DFT results

Formula  Symmetry  System  Method  Result
NbCo2Al3  P4/mmm, tetragonal  neutral Co vacancy, 24-atom supercell  DFT (r2SCAN)  average DOS within approximately ±0.4 eV of the Fermi level 0.482 states/eV per atom
Mg2CdZnSe4  P3m1, trigonal  -  hybrid DFT (HSE06)  a 4.201 Å; length of lattice vector c 13.72 Å; mass density 4.293 g/cm³; mean nearest-neighbor separation 2.548 Å; minimum atomic pair distance r_min 2.473 Å